Within r2SCAN+U, ZnNi₂O₄ in I4₁/a is found to have a rms displacement along one axis at 0 K (Zn) of 0.040 Å, a rms displacement along one axis at 0 K (Ni) of 0.035 Å and a rms displacement along one axis at 0 K (O) of 0.051 Å.
Ba₂NdRuO₆ in C2/m was studied in r2SCAN, where its rms displacement along one axis at 0 K (Ba) equals 0.039 Å, its rms displacement along one axis at 0 K (Nd) equals 0.030 Å, its rms displacement along one axis at 0 K (Ru) equals 0.029 Å and its rms displacement along one axis at 0 K (O) equals 0.064 Å.
Within r2SCAN, BaCu2F7 in C2/c is found to have a rms displacement along one axis at 0 K (Ba) of 0.039 Å, a rms displacement along one axis at 0 K (Cu) of 0.040 Å and a rms displacement along one axis at 0 K (F) of 0.064 Å.
Within r2SCAN+U, MnGe₂O₆ in P4₂/mnm is found to have a rms displacement along one axis at 0 K (Mn) of 0.032 Å, a rms displacement along one axis at 0 K (Ge) of 0.032 Å and a rms displacement along one axis at 0 K (O) of 0.049 Å.
Within r2SCAN, VAs (vanadium monoarsenide) in Cmcm is found to have a rms displacement along one axis at 0 K (V) of 0.042 Å and a rms displacement along one axis at 0 K (As) of 0.037 Å.
Li₂O₂ (dilithium peroxide) in C2/m was studied in r2SCAN, where its rms displacement along one axis at 0 K (Li) equals 0.081 Å and its rms displacement along one axis at 0 K (O) equals 0.061 Å.
Y₂MoO₅ in Pnma was studied in r2SCAN+U, where its rms displacement along one axis at 0 K (Y) equals 0.033 Å, its rms displacement along one axis at 0 K (Mo) equals 0.029 Å and its rms displacement along one axis at 0 K (O) equals 0.053 Å.
Within r2SCAN, SrGaGeH in P3m1 is found to have a rms displacement along one axis at 0 K (Sr) of 0.044 Å, a rms displacement along one axis at 0 K (Ga) of 0.043 Å, a rms displacement along one axis at 0 K (Ge) of 0.043 Å and a rms displacement along one axis at 0 K (H) of 0.135 Å.
Within r2SCAN, K₃O(NO₂) in I4cm is found to have a rms displacement along one axis at 0 K (K) of 0.068 Å, a rms displacement along one axis at 0 K (N) of 0.083 Å and a rms displacement along one axis at 0 K (O) of 0.082 Å.
Within r2SCAN+rVV10, Ba₂Se₃ in C2/m is found to have a rms displacement along one axis at 0 K (Ba) of 0.043 Å and a rms displacement along one axis at 0 K (Se) of 0.052 Å.
Nb21S8 in I4/m was studied in r2SCAN, where its rms displacement along one axis at 0 K (Nb) equals 0.035 Å and its rms displacement along one axis at 0 K (S) equals 0.044 Å.
Within r2SCAN, Li₂SO₄·H₂O in P2₁ is found to have a rms displacement along one axis at 0 K (Li) of 0.084 Å, a rms displacement along one axis at 0 K (H) of 0.156 Å, a rms displacement along one axis at 0 K (S) of 0.046 Å and a rms displacement along one axis at 0 K (O) of 0.070 Å.